We ran DFT (PBEsol) on CsTe₂O₆ (R-3m) (+2% biaxial strain parallel to (11-20), zero out-of-plane strain) and found that its energy relative to the unstrained cell is 9.954 meV/atom and its mean in-plane stress, positive in tension is 4.823 GPa.

When WMo (Pmm2) (+2.4% strain along the [010] axis, no transverse cell relaxation) is calculated with DFT (PBEsol) (remark: doubtful), the energy relative to the unstrained cell is 12.62 meV/atom.

We ran DFT (PBE) on TaNbV₂O₁₀ (Amm2) (+1% equibiaxial strain in (001)) and found that its energy relative to the unstrained cell is 1.346 meV/atom and its mean in-plane stress, positive in tension is 1.691 GPa.

When Si₅Ge₃ (P-43m) (-2.25% [110] uniaxial strain) is calculated with GFN1-xTB (tight binding), the energy relative to the unstrained cell is 4.188 meV/atom and the uniaxial stress, positive in tension is -2.622 GPa.